First-principles data

We ran BLYP on the point defect Y_La in SrLaNiO4 [Cmcm] (on 1 of 4 sublattice sites) and found that its density of states within about 0.4 eV of the Fermi energy is 0.229 states/eV per atom, its spin polarisation of the electronic states near the Fermi level is -6.86 %, its total spin magnetic moment of the cell is 1.81 μ_B and its maximum local spin moment is 0.524 μ_B.
When the point defect Cu_Ni in L12 PtNi3 [Pm-3m] (on 1 of 24 sublattice sites) is calculated with r2SCAN+rVV10, the density of states within about 0.4 eV of the Fermi energy is 1.103 states/eV per atom, the spin polarisation of the electronic states near the Fermi level is -71.72 %, the total spin magnetic moment of the cell is 22.45 μ_B and the maximum local spin moment is 0.946 μ_B.
When Cu5Al [P3m1] is calculated with WC, the density of states within about 0.4 eV of the Fermi energy is 0.308 states/eV per atom.
When the neutral point defect V_Hf in Hf3RhCo2Al3 [P31m] (cell size N_atoms = 27) is calculated with PBEsol, the density of states within about 0.4 eV of the Fermi energy is 0.709 states/eV per atom.
We ran r2SCAN on Y2Cu2In [C2/m] and found that its density of states within about 0.4 eV of the Fermi energy is 0.673 states/eV per atom.
When the neutral point defect Nb_Pd in NbPt5Pd2 [I4/mmm] (cell size N_atoms = 32) is calculated with r2SCAN, the density of states within about 0.4 eV of the Fermi energy is 0.727 states/eV per atom.
When L12 Fe3Ga [Pm-3m] is calculated with LDA, the density of states within about 0.4 eV of the Fermi energy is 0.823 states/eV per atom, the spin polarisation of the electronic states near the Fermi level is -11.25 % and the maximum local spin moment is 2.134 μ_B. When Fe3Ga (Fm-3m) is measured, the ordered moment is 2.18 μB (for Fe, 298 K, site D).
We ran rSCAN on the neutral point defect Ga_i in Ga2Sn2Bi [I4/mmm] (cell size N_atoms = 25) and found that its density of states within about 0.4 eV of the Fermi energy is 0.442 states/eV per atom.
We ran WC on the point defect Mo_Al in CsCl-type rhodium aluminide (on 1 of 16 sublattice sites) and found that its density of states within about 0.4 eV of the Fermi energy is 0.496 states/eV per atom, its spin polarisation of the electronic states near the Fermi level is 16.94 % and its maximum local spin moment is 1.140 μ_B.
We ran PBEsol on Ag7Cu [Fm-3m] and found that its density of states within about 0.4 eV of the Fermi energy is 0.274 states/eV per atom.
When Hf substituting for Ta (site 3 of 3) in Ta5Mo [C2/m] (1 in 20) is calculated with HSEsol, the density of states within about 0.4 eV of the Fermi energy is 0.811 states/eV per atom.
We ran OFR2 on PbCuTe2 [P4/nmm] and found that its density of states within about 0.4 eV of the Fermi energy is 0.243 states/eV per atom.
When MgIr2In [P4/mmm] is calculated with PBEsol, the density of states within about 0.4 eV of the Fermi energy is 0.375 states/eV per atom.
When Ca2Rh3Al [R-3m] is calculated with r2SCAN+SOC, the density of states within about 0.4 eV of the Fermi energy is 0.595 states/eV per atom.
We ran r2SCAN on CuCr5Se8 [I-4m2] and found that its density of states within about 0.4 eV of the Fermi energy is 0.274 states/eV per atom, its spin polarisation of the electronic states near the Fermi level is 89.38 % and its maximum local spin moment is 3.412 μ_B.
When the point defect Pt_Co (next to 7 Si and 1 V) in VCo2Si3 [R3m] (on 1 of 8 sublattice sites) is calculated with LDA, the density of states within about 0.4 eV of the Fermi energy is 0.359 states/eV per atom.
When the point defect W_Nb (next to 3 C and 3 N) in TaNb2CN2 [P-6m2] (on 1 of 16 sublattice sites) is calculated with HSE03, the density of states within about 0.4 eV of the Fermi energy is 0.272 states/eV per atom.
We ran HSE06 on the neutral point defect V_Cu in CaCu2Zn3 [P6/mmm] (cell size N_atoms = 36) and found that its density of states within about 0.4 eV of the Fermi energy is 0.374 states/eV per atom.
When the point defect Nb_Ta (site 2 of 3) in Li2Ta3N5 [C2/m] (5.56% Nb substitution) is calculated with r2SCAN, the density of states within about 0.4 eV of the Fermi energy is 0.132 states/eV per atom.
When Yb2CdS4 [I41/amd] is calculated with r2SCAN+SOC, the density of states within about 0.4 eV of the Fermi energy is 2.564 states/eV per atom.
When the point defect Cu_Co in RbCoF3 (rubidium cobalt trifluoride) [P4/mmm] (on 1 of 6 sublattice sites) is calculated with r2SCAN-L (remark: doubtful: the cells may be in different spin or electronic states, so their differences needn't come from the stated change), the density of states within about 0.4 eV of the Fermi energy is 0.456 states/eV per atom.
When the neutral point defect V_Cu (4-fold site) in Sr2PdCu3Sn4 [P-4m2] (cell size N_atoms = 30) is calculated with r2SCAN+D3(BJ)-ATM, the density of states within about 0.4 eV of the Fermi energy is 0.432 states/eV per atom.
When CaAgCu2Ni2 [Imm2] is calculated with r2SCAN, the density of states within about 0.4 eV of the Fermi energy is 0.723 states/eV per atom, the shear modulus (VRH average) is 51.46 GPa, the Hill-averaged Young's modulus is 134.5 GPa, the mixing energy relative to CaAgCu4 and CaAgNi4 in the F-43m structure is -6.273 meV per atom, the Poisson's ratio (Voigt–Reuss–Hill average) is 0.306 and the longitudinal wave speed cL in a polycrystal is 4.929 km/s.
When the point defect Sn_Al in Ta2AlC MAX phase [P63/mmc] (on 1 of 8 sublattice sites) is calculated with PBEsol, the density of states within about 0.4 eV of the Fermi energy is 0.330 states/eV per atom.